compound	symmetry	case	functional	remark	K (= Z*<sub>w</sub>·ρ, j ∥ jump direction, negative along the electron flow) [uOhm cm]
Al	Fm-3m	Rh solute–vacancy exchange jump into a neighboring Al site, 2.83 Å jump with fractional vector 0, 0.5, 0.5	LAK + a wind-force scattering model	the same calculation in r2SCAN missed its lab check	-499
Rh	Fm-3m	Ti solute–vacancy exchange jump into a neighboring Rh site, 2.69 Å jump with fractional vector 0, 0.5, 0.5	PBEsol + a wind-force scattering model	the same calculation in r2SCAN missed its lab check; its sign is often wrong in transition metals	78